Crystal	Space group	System	Functional	Remark	log10 of the vacancy-to-host-atom ratio at which half of the carbon is trapped at 100 °C	log10 of the vacancy-to-host-atom ratio at which half of the carbon is trapped at 400 °C	log10 of the vacancy-to-host-atom ratio at which half of the carbon is trapped at 800 °C
niobium(III) nitride	P-6m2	C at a vacancy trap on the N sublattice	DFT-r2SCAN	not checked against measurements	-108.5	-60.0	-37.5
vanadium disilicide	P6222	C at a vacancy trap on the Si sublattice	PBEsol on rescaled r²SCAN geometries	not checked against measurements	-28.1	-16.3	-10.8
tantalum heminitride	P-31m	C at a vacancy trap on the Ta sublattice	PBEsol on rescaled r²SCAN geometries	not checked against measurements; the lowest interstitial has a host atom off its site, which may take a high barrier to reach; in the undisturbed crystal it would dissolve less, bind to vacancies more strongly and perhaps move faster	-1.9	-1.1	-0.7